Computed values

Task: estimate the r²SCAN with spin-orbit coupling result for paraelectric antimony sulphoiodide.
Answer: r2SCAN spin splitting at the valence band maximum 0.000 meV, r2SCAN Rashba coefficient α_R at the valence band maximum 0.00 eV Å, CBM spin splitting (r2SCAN) 0.000 meV, Rashba parameter at the conduction band minimum (r2SCAN) 0.00 eV Å and valley splitting at the valence band maximum (r2SCAN) 0.000 meV

Q: What does r²SCAN with spin-orbit coupling give for Pb2IBr2Cl [Pmc21, #26]?
A: The r2SCAN spin splitting at the valence band maximum is 2 meV, the r2SCAN Rashba coefficient α_R at the valence band maximum is 0.16 eV Å, the r2SCAN share of the spin texture along one axis near the VBM is 100 %, the overall single-axis fraction of the VBM spin texture (r2SCAN) is 100 % and the CBM spin splitting (r2SCAN) is 37 meV.

Q: What does r²SCAN with spin-orbit coupling give for GaTl2NaF6 [Fm-3m, #225]?
A: The r2SCAN spin splitting at the valence band maximum is 0.000 meV, the r2SCAN Rashba coefficient α_R at the valence band maximum is 0.00 eV Å, the CBM spin splitting (r2SCAN) is 0.000 meV, the Rashba parameter at the conduction band minimum (r2SCAN) is 0.00 eV Å and the valley splitting at the valence band maximum (r2SCAN) is 0.000 meV.

Task: estimate the r²SCAN with spin-orbit coupling result for PdAgCs2I5 [Pmm2, #25].
Answer: r2SCAN spin splitting at the valence band maximum 1 meV, r2SCAN Rashba coefficient α_R at the valence band maximum 0.05 eV Å, r2SCAN share of the spin texture along one axis near the VBM 96 %, overall single-axis fraction of the VBM spin texture (r2SCAN) 93 % and CBM spin splitting (r2SCAN) 6 meV

Task: estimate the r²SCAN with spin-orbit coupling result for ScKTe2 [R-3m, #166].
Answer: r2SCAN spin splitting at the valence band maximum 0.000 meV, r2SCAN Rashba coefficient α_R at the valence band maximum 0.00 eV Å, CBM spin splitting (r2SCAN) 0.000 meV, Rashba parameter at the conduction band minimum (r2SCAN) 0.00 eV Å and valley splitting at the valence band maximum (r2SCAN) 0.000 meV

Task: estimate the r²SCAN with spin-orbit coupling result for ThCdTl2Se4 [P2/m, #10].
Answer: r2SCAN spin splitting at the valence band maximum 0.000 meV, r2SCAN Rashba coefficient α_R at the valence band maximum 0.00 eV Å, CBM spin splitting (r2SCAN) 0.000 meV, Rashba parameter at the conduction band minimum (r2SCAN) 0.00 eV Å and valley splitting at the valence band maximum (r2SCAN) 0.000 meV

Q: What does r²SCAN with spin-orbit coupling give for alpha-GeTe [R3m]?
A: The r2SCAN spin splitting at the valence band maximum is 175 meV, the CBM spin splitting (r2SCAN) is 40 meV, the Rashba parameter at the conduction band minimum (r2SCAN) is 0.95 eV Å, the uniaxial spin fraction at the CB edge (r2SCAN) is 79 % and the valley splitting at the valence band maximum (r2SCAN) is 175 meV.

Task: estimate the r²SCAN with spin-orbit coupling result for LiW2N4H3 [R3m].
Answer: r2SCAN spin splitting at the valence band maximum 425 meV, CBM spin splitting (r2SCAN) 40 meV and valley splitting at the valence band maximum (r2SCAN) 425 meV

Task: estimate the r²SCAN with spin-orbit coupling result for MoCd2MgO6 [R3, #146].
Answer: r2SCAN spin splitting at the valence band maximum 8 meV, r2SCAN Rashba coefficient α_R at the valence band maximum 0.10 eV Å, r2SCAN share of the spin texture along one axis near the VBM 100 %, overall single-axis fraction of the VBM spin texture (r2SCAN) 97 % and CBM spin splitting (r2SCAN) 2 meV

Task: estimate the r²SCAN with spin-orbit coupling result for TlGe2IBr4 [I4/mcm, #140].
Answer: r2SCAN spin splitting at the valence band maximum 0.000 meV, r2SCAN Rashba coefficient α_R at the valence band maximum 0.00 eV Å, CBM spin splitting (r2SCAN) 0.000 meV, Rashba parameter at the conduction band minimum (r2SCAN) 0.00 eV Å and valley splitting at the valence band maximum (r2SCAN) 0.000 meV

Q: What does r²SCAN with spin-orbit coupling give for PtGeS [Pca21, #29]?
A: The r2SCAN spin splitting at the valence band maximum is 32 meV, the CBM spin splitting (r2SCAN) is 74 meV and the valley splitting at the valence band maximum (r2SCAN) is 0.000 meV.

Q: What does r²SCAN with spin-orbit coupling give for Bi2GeTe4 [R-3m, #166]?
A: The r2SCAN spin splitting at the valence band maximum is 0.000 meV, the r2SCAN Rashba coefficient α_R at the valence band maximum is 0.00 eV Å, the CBM spin splitting (r2SCAN) is 0.000 meV, the Rashba parameter at the conduction band minimum (r2SCAN) is 0.00 eV Å and the valley splitting at the valence band maximum (r2SCAN) is 0.000 meV.

Q: What does r²SCAN with spin-orbit coupling give for platinous iodide [P21/c, #14]?
A: The r2SCAN spin splitting at the valence band maximum is 0.000 meV, the r2SCAN Rashba coefficient α_R at the valence band maximum is 0.00 eV Å, the CBM spin splitting (r2SCAN) is 0.000 meV, the Rashba parameter at the conduction band minimum (r2SCAN) is 0.00 eV Å and the valley splitting at the valence band maximum (r2SCAN) is 0.000 meV.

Task: estimate the r²SCAN with spin-orbit coupling result for TlSiH2Br [P21/m, #11].
Answer: r2SCAN spin splitting at the valence band maximum 0.000 meV, r2SCAN Rashba coefficient α_R at the valence band maximum 0.00 eV Å, CBM spin splitting (r2SCAN) 0.000 meV, Rashba parameter at the conduction band minimum (r2SCAN) 0.00 eV Å and valley splitting at the valence band maximum (r2SCAN) 0.000 meV

Task: estimate the r²SCAN with spin-orbit coupling result for α-diarsenic tritelluride [C2/m, #12].
Answer: r2SCAN spin splitting at the valence band maximum 0.000 meV, r2SCAN Rashba coefficient α_R at the valence band maximum 0.00 eV Å, CBM spin splitting (r2SCAN) 0.000 meV, Rashba parameter at the conduction band minimum (r2SCAN) 0.00 eV Å and valley splitting at the valence band maximum (r2SCAN) 0.000 meV

Task: estimate the r²SCAN with spin-orbit coupling result for Au3Rb4Cl [Im-3m, #229].
Answer: r2SCAN spin splitting at the valence band maximum 0.000 meV, r2SCAN Rashba coefficient α_R at the valence band maximum 0.00 eV Å, conduction-band Δ_SO (r2SCAN+SOC) 0.128 eV, CBM spin splitting (r2SCAN) 0.000 meV and Rashba parameter at the conduction band minimum (r2SCAN) 0.00 eV Å

Task: estimate the r²SCAN with spin-orbit coupling result for BaUO2F4 [C2/m].
Answer: r2SCAN spin splitting at the valence band maximum 0.000 meV, r2SCAN Rashba coefficient α_R at the valence band maximum 0.00 eV Å, CBM spin splitting (r2SCAN) 0.000 meV, Rashba parameter at the conduction band minimum (r2SCAN) 0.00 eV Å and valley splitting at the valence band maximum (r2SCAN) 0.000 meV

Task: estimate the r²SCAN with spin-orbit coupling result for TiGaO3I [R-3, #148].
Answer: r2SCAN spin splitting at the valence band maximum 0.000 meV, r2SCAN Rashba coefficient α_R at the valence band maximum 0.00 eV Å, CBM spin splitting (r2SCAN) 0.000 meV, Rashba parameter at the conduction band minimum (r2SCAN) 0.00 eV Å and valley splitting at the valence band maximum (r2SCAN) 0.000 meV

Task: estimate the r²SCAN with spin-orbit coupling result for AsTeI [P21/m, #11].
Answer: r2SCAN spin splitting at the valence band maximum 0.000 meV, r2SCAN Rashba coefficient α_R at the valence band maximum 0.00 eV Å, CBM spin splitting (r2SCAN) 0.000 meV, Rashba parameter at the conduction band minimum (r2SCAN) 0.00 eV Å and valley splitting at the valence band maximum (r2SCAN) 0.000 meV